First-principles data

DFT-HSE06 predicts that a Ga atom (bonded to 4 O at 1.80 to 1.90 Å; 2.4 Å from the defect's centre; 6.8 Å into the amorphous InGaZnO4 from the interface) at an O vacancy with added 2 H (charge +4; 5.5 Å into the amorphous InGaZnO4 from the interface) in a stack of a-HfO2 on a-InGaZnO4 (remark: one small model of the interface; includes a wider rearrangement of the stack; atoms move off their sites; the passivant doesn't stay bonded at the defect) has an intrinsic-atomic-orbital (IAO) charge of Ga (ground state) of 1.08 e.